PdAuAg6 (P-6m2, #187), neutral V_{Ag} defect (site 2 of 2), 24-atom cell, from the pure elements by HSE06 (remark: doubtful: it includes the strain energy of another functional's geometry) -> formation energy 0.93 eV
Cu4MnSe4 (I-42m), neutral Cu interstitial, 36-atom cell, from the pure elements by GGA-PBEsol -> formation energy 0.42 eV
Ge5Si7 (P2), neutral Ge interstitial, 48-atom cell, Ge-rich by SevenNet-l3i5 (machine-learned potential) -> formation energy 3.29 eV
YAlSi (P31m, #157), neutral B_{i} defect, 27-atom cell, from the pure elements by LDA (remark: doubtful: it includes the strain energy of another functional's geometry) -> formation energy 0.45 eV